Computed values

Formula & Case & Functional & Remark & Result \\
\hline
clean TiN(100) & trimethylindium adsorbed on a full inhibitor layer of aniline (bound by aniline → C6H6N* + ½ H2; 4.5 per nm²), 1.78 nm² cell & rev-vdW-DF2//r2SCAN+rVV10 & not checked against measurements & molecular adsorption energy (negative if bound) -0.44 eV \\
monoclinic HfO2(001) after amination to coverages of 3.8 nm⁻² bridging NH2 and 3.8 nm⁻² bridging OH & HfCl4 adsorbed on a full inhibitor layer of butanethiol (bound by BuSH + NH2* → C4H9S* + NH3; 3.8 per nm²), less one molecule per cell,, 1.06 nm² cell & transition-state theory on ωB97M-V//r2SCAN+rVV10 & not checked against measurements; the slab has a lower form; with estimated vibrations & Arrhenius activation energy of molecular desorption (250 °C) 2.38 eV; log10 of the rate constant of molecular desorption in s⁻¹ (150 °C) -10.5; log10 of the rate constant of molecular desorption in s⁻¹ (250 °C) -5.1; log10 of the rate constant of molecular desorption in s⁻¹ (350 °C) -1.4 \\